DFT results

Crystal & Symmetry & Case & Method & Result & expt. \\
\hline
orthorhombic La$_2$Al$_2$O$_2$Se$_3$S & #26 & - & HISS & lowest zone-center optical phonon frequency (negative if imaginary) 64.09 cm⁻¹ & - \\
monoclinic CaSnCl$_4$ & #12 & lattice fixed to that of CaSnBr$_4$ & rVV10 & lowest zone-center optical phonon frequency (negative if imaginary) 41.96 cm⁻¹ & - \\
trigonal ScPd$_2$Zn$_2$ & #164 & - & HSE06 & lowest zone-center optical phonon frequency (negative if imaginary) 92.72 cm⁻¹ & - \\
tetragonal scheelite bismuth vanadate & - & +2% (001) biaxial strain & r2SCAN & lowest zone-center optical phonon frequency (negative if imaginary) 32.61 cm⁻¹; relative permittivity ε$_r$ (electronic contribution, averaged over directions) 6.455; directionally averaged long-wavelength refractive index 2.541; linear birefringence (e-ray index minus o-ray index) -0.180 & unstrained BiVO4 (phase not stated): refractive index 2.45 (single crystal, at 670 nm, mean refractive index) \\